formula; case; functional; remark; result
thermal ALD of Ni2Si on Ni-terminated δ-Ni2Si(100) (axes b < a < c) from Ni(iPr-amd)2, then Si2H6; doses: 10 Pa for 2 s then 100 Pa for 10 s, with 5 s purges, iPr-amd: N,N'-diisopropylacetamidinate; a mean-field microkinetic model on optB88-vdW//rev-vdW-DF2 (worse than guessing on published processes); "this model missed its lab check; growth from the precursor alone may be false; the model has no sink for the precursor's carbon, so any that stays limits growth; saturation is unsure, as dense layers rebuild the surface; unlimited, CVD-like growth from an endless supply of gas, off the film's composition, with solid C favoured; the precursor alone deposits more if its residues can form a compound"; "net Ni atom uptake per ALD cycle at 300 °C 130 atoms/nm²; net Si atom uptake per ALD cycle at 300 °C 260 atoms/nm²"
thermal ALD cycle Ni(CH2CHCH2)2 → purge → Si2H6 → purge for NiSi2 on the Si-terminated (111) surface of NiSi2; doses: 10 Pa for 2 s then 100 Pa for 10 s, with 5 s purges; a mean-field microkinetic model on optB88-vdW//rev-vdW-DF2 (worse than guessing on published processes); "this model missed its lab check; growth from the precursor alone may be false; the model has no sink for the precursor's carbon, so any that stays limits growth; saturation is unsure, as dense layers rebuild the surface; unlimited, CVD-like growth from an endless supply of gas, with solid C favoured"; "net Ni atom uptake per ALD cycle at 400 °C 62 atoms/nm²; net Si atom uptake per ALD cycle at 400 °C 120 atoms/nm²"